First-principles data

When Ga$_\text{Cu}$ (q = 0) in CuGa$_2$InO$_4$ [C2/m, #12] (32-atom supercell, referenced to the pure elements) is calculated with DFT (r2SCAN), the E$_f$ is -0.72 eV.
We ran DFT (PBEsol) on Cd$_\text{Bi}$ in Bi$_2$FeGd$_6$ [P-62m, #189] (1 out of 6) (remark: doubtful) and found that its substitutional energy is 1.66 eV.
When Mo$_2$Ru$_5$ [R-3m, #166] is calculated with DFT (PBEsol), the C$_{33}$ is 592.8 GPa, the C$_{44}$ is 134.3 GPa, the Voigt-Reuss-Hill Poisson ratio ν$_{VRH}$ is 0.290, the polycrystalline P-wave velocity is 6.613 km/s, the v$_t$ (polycrystal) is 3.597 km/s and the Debye temperature from elastic constants is 496.3 K.
We ran SevenNet-l3i5 (machine-learned potential) on Ga$_2$O$_6$Sr$_3$ [I4/mmm, #139] (remark: without LO-TO splitting) and found that its highest Γ-point phonon frequency is 619 cm^-1.
We ran rev-vdW-DF2 on a two-dimensional structure of CrF$_6$InSn [P3, #143] (layer number N = 1) and found that its E$_{form}$ is -2.31 eV/atom.
We ran DFT (PBEsol) on Au$_2$BrCs$_3$ [P4/mmm, #123] and found that its directionally averaged hole effective mass (harmonic mean) is 0.323 m0, its G$_{Hill}$ is 8.90 GPa, its modulus of elasticity (Hill average) is 22.31 GPa, its C$_{11}$ is 25.48 GPa and its C$_{12}$ is 9.89 GPa.
When Ga$_\text{i}$ (q = 0) in Ga$_2$Mg$_2$Pt$_3$ [R-3m, #166] (28-atom supercell, referenced to the pure elements) is calculated with DFT (PBEsol), the E$_f$ is 0.82 eV.
When the (110) surface of TiCo2Ge [Fm-3m] (4.1 Å film) is calculated with DFT (PBEsol), the surface energy γ is 1.90 J/m².
We ran DFT (PBEsol) on a film, in (10-10) orientation, of Sb$_2$TeY$_3$ (approximately 11 Å thick, {211} in cubic notation, with scandium replacing the outermost yttrium) and found that its electron work function is 3.77 eV.
When W substituting for Mo (site 1 of 2) in alpha-NiMoO4 [C2/m] (25% W) is calculated with PBEsol+DMFT, the long-time d-shell moment in the paramagnet (maximum over sites) is 1.848 μB and the largest instantaneous d-electron local moment is 1.897 μB.
When a (110)-oriented AuSn surface [Pm-3m, #221] (thickness t = 9.9 Å) is calculated with hybrid DFT (HSE06) (remark: doubtful), the electron work function is 4.33 eV.
We ran hybrid DFT (HSE06) on AlCdCu$_2$Te$_4$ [Fmm2, #42] and found that its computed bandgap energy is 0.00 eV.
When Al$_2$Ti$_3$W$_3$ [R32, #155] is calculated with optB88-vdW (remark: doubtful: it includes the strain energy of another functional's geometry), the E$_{form}$ is -0.14 eV/atom.
We ran BLYP on Cd$_\text{In}$ in InO$_2$Sc$_3$ [Pmmn, #59] (1 out of 4) (remark: doubtful: it includes the strain energy of another functional's geometry) and found that its substitutional energy is 0.15 eV.
We ran rev-vdW-DF2 on a (110)-oriented In$_2$MgRu surface [Cmcm, #63] (thickness t = 9.7 Å) and found that its density of states within about 0.2 eV of the Fermi energy is 0.694 states/eV per atom.
We ran vdW-DF-cx on Mn$_\text{Ti}$ in ilmenite nickel titanate (doped with 7.14% manganese) (remark: not the ground state) and found that its total spin magnetic moment of the cell is 31 μB and its maximum atom-resolved spin moment is 2.732 μB.